Crystal & Symmetry & Case & Method & Density of states within about 0.4 eV of the Fermi energy [states/eV per atom] \\
\hline
trigonal Ru₂Ni₅Ge₂Si₂ & P3m1 & Ni-site Cu (next to 1 Ge, 3 Ni, 6 Ru and 4 Si), 1 of 15 replaced & DFT-HSE06 & 0.288 \\
ε-FeSi-type NiSi & - & - & TM & 0.351 \\